Computed values

According to CCSD(T)//ωB97X-D3(BJ), the gas-phase dissociative electron attachment e⁻ + RuO2(OH) → RuO(OH)⁻ + O (remark: not checked against measurements; some of this molecule's thresholds have a large triples correction; a ground state's spin is unsure) has a 0 K thermochemical threshold energy of 3.09 eV.